Calculated properties

| formula | symmetry | system | method | remark | formation energy [eV] |
|---|---|---|---|---|---|
| monoclinic MgV$_{2}$O$_{6}$ (magnesium metavanadate) | C2/m, monoclinic | neutral Mg$_\text{V}$ defect, 27-atom cell, chemical potentials of the pure elements | GGA-PBEsol | - | 4.81 |
| Sc4Y2O9 | R3 | neutral Sc vacancy (5-fold site), 60-atom cell, from the pure elements | r²SCAN | - | 12.08 |
| GaAlN2 | P3m1 | neutral Li interstitial, 36-atom cell, from the pure elements | LDA | doubtful: it includes the strain energy of another functional's geometry | 2.58 |
| Ta3Ge5Si | C2 | neutral Ta vacancy (next to 9 Ge and 1 Si), 27-atom cell, from the pure elements | GGA-PBE | - | 2.22 |
| Mn2PAsS6 | - | neutral Mn vacancy in a sheet, 30-atom cell, from the pure elements | GGA-PBE | - | 1.07 |
| Bi$_{2}$OSe$_{2}$ | - | neutral Va$_\text{Bi}$ defect (4-fold site) in a sheet, 20-atom cell, chemical potentials of the pure elements | GGA-PBE | - | 3.32 |
| In2TeSe | Pmn21 | neutral In vacancy (site 1 of 4), 32-atom cell, from the pure elements | MACE-MPA-0+D3(BJ) (machine-learned potential) | - | 1.68 |
| trigonal Hg$_{3}$Zn$_{3}$Se$_{3}$Te$_{2}$S | P31m, trigonal | neutral Hg$_\text{Zn}$ defect, 36-atom cell, chemical potentials of the pure elements | r²SCAN+SOC | doubtful: it includes the strain energy of another functional's geometry | 0.95 |
| orthorhombic ZrTiN | Cmmm, orthorhombic | neutral Va$_\text{Ti}$ defect, 24-atom cell, chemical potentials of the pure elements | PET-MAD-S 1.6 (machine-learned potential) | - | 3.08 |
| monoclinic SnGe$_{4}$SeTe$_{4}$ | Cm, monoclinic | neutral Se$_\text{Ge}$ defect (site 3 of 4), 30-atom cell, chemical potentials of the pure elements | LDA | doubtful: it includes the strain energy of another functional's geometry | 0.98 |
| tetragonal Re$_{3}$MoO$_{12}$ | P4/mmm, tetragonal | neutral Re$_\text{i}$ defect, 32-atom cell, chemical potentials of the pure elements | r²SCAN | doubtful | 3.17 |
| rhombohedral ZrTiCSe | R3m, rhombohedral | neutral Ti$_\text{Zr}$ defect, 28-atom cell, chemical potentials of the pure elements | GGA-PBEsol | - | 0.37 |
| W2Mo2S3Se5 | Pm | neutral Se vacancy (site 2 of 5), 24-atom cell, from the pure elements | PBE+D3(BJ) | - | 3.05 |
| hexagonal TaWN$_{2}$ | P$\bar{6}$m2, hexagonal | neutral Va$_\text{Ta}$ defect, 36-atom cell, chemical potentials of the pure elements | PET-MAD-S 1.6 (machine-learned potential) | - | -0.97 |
| HfZrO4 | P-4m2 | neutral Hf vacancy, 24-atom cell, from the pure elements | LDA | doubtful: it includes the strain energy of another functional's geometry | 17.70 |
| orthorhombic In$_{2}$GaTe$_{3}$ | Immm, orthorhombic | neutral Te$_\text{In}$ defect, 30-atom cell, chemical potentials of the pure elements | LDA | doubtful: it includes the strain energy of another functional's geometry | 0.85 |